Crystal  Space group  Case  Functional  Result
CaDy16ZrSe9S18  P1  -  r²SCAN  ΔH_f -2.27 eV per atom
Fe3GaGeTe3  P-3m1  double counting: fixed, bands: r2scan, kelvin: 600, wavelength: 5000  r2SCAN+DMFT at 600 K with no U on the anions and a fixed double counting, paramagnetic, from the conductivity under 0.5 eV  effective plasma frequency ω_p from the DMFT optical spectral weight below 0.5 eV 2.34 eV
KMgHF2  P4/mmm  -  r2SCAN+rVV10  net spin moment 0.00 Bohr magnetons per atom
BiMg2VO6  Pnma  -  r2SCAN+rVV10  volume per atom 13.0 Å³ per atom
MgInGaTe2Se2  C2  wavelength: 430, thickness: 400, diameter: 20, bias: 0.8, gap: HSE06, bands: semilocal  a photodiode's simulation (drift-diffusion, with HSE06's gap and AMSET on r2SCAN's bands)  PD bandwidth 38.96 GHz; QE at 430 nm 100 %; η × f_3dB 38.95 GHz; J_sat 6252.4 A/cm²
Sr3Ta2Si2N8  Pca21  temperature: 300  Boltzmann equation in PET-MAD, on a structure that the potential relaxed and DFT didn't  ratio of coherences' conductivity κ_C to total lattice thermal conductivity at 300 K (Boltzmann equation, machine-learned force field) 34.39 %; Γ_4ph/Γ_total of heat-carrying modes (300 K, BTE, ML potential) 9.1 %; Λ_50 at 300 K (phonon BTE, MLIP) 16.0 nm; 300 K lattice thermal conductivity (LTC) along a from the Peierls–Boltzmann equation using a machine-learned potential 1.13 W/m-K; MLIP-based phonon thermal conductivity in the b direction at 300 K from Boltzmann transport theory 1.16 W/m-K; lattice thermal conductivity along [001] at 300 K obtained by solving the BTE with MLIP force constants 1.65 W/m-K
IrPt2  P63/mmc  -  r²SCAN  ΔH_f 0.09 eV per atom
Cd2GaSbS2(010) surface  Cmc21  -  r2SCAN+rVV10  E_surf 0.49 J/m2
Mg3Nb6O11  P-3m1  (10-10) surface  r2SCAN+rVV10  E_surf 1.98 J/m2
cubic perovskite SrSiO3  -  -  r²SCAN  net spin moment 0.00 Bohr magnetons per atom
LiMgTi2TaC2O3  R3m  -  isotropic Eliashberg theory in r2SCAN  isotropic Eliashberg T_c (r2SCAN) 0.7 K
Ca3Mg2Cu2As4  P-3m1  carriers: electrons  a model fitted to full electron-phonon transport (PBEsol, on bands fitted to HSE06's)  optimized power factor S²σ for electron doping (directional mean, model calibrated on full matrix elements) 22 μW/(cm K²)